Simulation summary

According to r²SCAN+rVV10, the reaction Sn(NMe2)4 → Sn(NMe2)3* + NMe2* (dissociative adsorption) on bare α-quartz SiO2(0001), closed by siloxane bridges (in-plane supercell area 1.44 nm²) (remark: not checked against measurements) has a reactant adsorption energy (negative if bound) of -0.66 eV.